Calculated properties

| Compound | Space group | Functional | Result |
|---|---|---|---|
| YRu2RhB2 | Cmmm | r2SCAN | bulk modulus 232 GPa |
| Mg4PdAu5 | P4/mmm | r2SCAN | field gradient Vzz (Pd) 3.59 ×10²¹ V/m²; field gradient's asymmetry (Pd) 0.00; quadrupole coupling size (Pd) 57.2 MHz; highest NQR line (Pd) 17.2 MHz |
| C<sub>20</sub>H<sub>22</sub>Cl<sub>2</sub>CuN<sub>2</sub>O<sub>2</sub> | P-1 | r2SCAN+rVV10 | electron density of states mass 8.1 m_e; effective density of conduction states at 300 K 5.8e+20 per cm³; distance to the next conduction band of its spin 0.52 eV; distance to the conduction bottom of the other spin 0.55 eV; hole mass 6.0 m_e; hole density of states mass 3.4 m_e |
| BeSnAsP | Cc | r2SCAN | mean Bader basin volume (Be) 2.5 Å³; mean Bader basin volume (Sn) 22.5 Å³; mean Bader basin volume (As) 30.3 Å³; mean Bader basin volume (P) 28.8 Å³ |